First-principles data

At the GGA-PBEsol level, pseudomorphic rhodium on copper (100) (remark: the same calculation in r2SCAN+rVV10 missed its lab check on wetting) shows an energy per atom to add monolayer 3 from the unstrained bulk metal of 0.11 eV.